## F4 Li7 O4 Ta1 [I4/mmm]
DFT-r2SCAN results
calculated density: 4.54 g/cm^3
decomposition energy (negative if stable): 26 meV/atom
cohesive energy per atom: 5.03 eV atom⁻¹

## IrGe [Pnma]
DFT-r2SCAN results
calculated density: 14.03 g/cm^3
decomposition energy (negative if stable): -17 meV/atom
cohesive energy per atom: 5.82 eV atom⁻¹
density of states at the Fermi level: 0.52 per eV per atom

## As1 Ir1 Si1 [Pmn21]
DFT-r2SCAN results
calculated density: 10.03 g/cm^3
decomposition energy (negative if stable): 88 meV/atom
cohesive energy per atom: 5.40 eV atom⁻¹
density of states at the Fermi level: 0.02 per eV per atom

## Al1 Au1 Br2 I4 [I4/mcm]
r2SCAN+rVV10 results
calculated density: 5.71 g/cm^3
decomposition energy (negative if stable): 314 meV/atom
cohesive energy per atom: 2.29 eV atom⁻¹
density of states at the Fermi level: 0.56 per eV per atom

## Ni2 P2 Zr1 [I4/mmm]
DFT-PBEsol results
calculated density: 7.07 g/cm^3
density of states at the Fermi level: 0.37 per eV per atom

## Nd3Dy(BO3)4 [Pm]
DFT-r2SCAN results
calculated density: 6.02 g/cm^3
decomposition energy (negative if stable): 19 meV/atom

## Co1 Ga1 La2 Ni1 [Imm2]
DFT-r2SCAN results
calculated density: 7.42 g/cm^3
cohesive energy per atom: 4.32 eV atom⁻¹
density of states at the Fermi level: 0.698 per eV per atom

## PbFCl-type BaClF
DFT-r2SCAN results
calculated density: 4.53 g/cm^3
decomposition energy (negative if stable): -54 meV/atom
cohesive energy per atom: 5.04 eV atom⁻¹
measured: density = 4.51 g/cm³ (tetragonal, 291 K)

## Ag1 Cd1 P1 Pt4 [P4/mmm]
DFT-PBEsol results
calculated density: 15.64 g/cm^3
density of states at the Fermi level: 0.26 per eV per atom

## Ac1 Ru1 Si1 [P4/nmm]
DFT-r2SCAN results
calculated density: 8.27 g/cm^3
cohesive energy per atom: 5.60 eV atom⁻¹
density of states at the Fermi level: 0.625 per eV per atom

## Mg2HgSb2 [P3m1]
r2SCAN+rVV10 results
calculated density: 6.30 g/cm^3
decomposition energy (negative if stable): 68 meV/atom
cohesive energy per atom: 2.25 eV atom⁻¹
density of states at the Fermi level: 0.17 per eV per atom

## C1 In1 Lu2 [P63/mmc]
DFT-r2SCAN results
calculated density: 9.45 g/cm^3
decomposition energy (negative if stable): 19 meV/atom
cohesive energy per atom: 5.26 eV atom⁻¹
density of states at the Fermi level: 0.38 per eV per atom

## Ca1 N2 Zr1 [R-3m]
DFT-r2SCAN results
calculated density: 4.98 g/cm^3
cohesive energy per atom: 6.10 eV atom⁻¹

## H6 Ir1 K1 Pb1 [F-43m]
DFT-r2SCAN results
calculated density: 6.48 g/cm^3
decomposition energy (negative if stable): -4 meV/atom
cohesive energy per atom: 2.97 eV atom⁻¹

## Br2 Cl4 Cs2 Cu1 Ge1 [I4/mmm]
r2SCAN+rVV10 results
calculated density: 4.38 g/cm^3
decomposition energy (negative if stable): 25 meV/atom
cohesive energy per atom: 3.21 eV atom⁻¹
density of states at the Fermi level: 0.13 per eV per atom

## As4 Ba1 Pd4 [I4/m]
DFT-r2SCAN results
calculated density: 7.11 g/cm^3
decomposition energy (negative if stable): 154 meV/atom
cohesive energy per atom: 3.83 eV atom⁻¹
density of states at the Fermi level: 0.62 per eV per atom